{"compound": "BiIn2Te", "space_group": "Cmcm", "method": "r2SCAN+rVV10", "centre of gravity of the occupied Bi 6p states with respect to the Fermi energy [eV]": -2.62, "number of electrons in occupied 5s states per Te atom": 1.7, "centre of gravity of the occupied Te 5s states with respect to the Fermi energy [eV]": -11.43, "number of electrons in occupied 5p states per Te atom": 4.3, "centre of gravity of the occupied Te 5p states with respect to the Fermi energy [eV]": -2.92}
{"compound": "HfPScSe", "space_group": "R3m", "method": "r²SCAN", "centre of gravity of the occupied Se 4p states with respect to the Fermi energy [eV]": -4.83}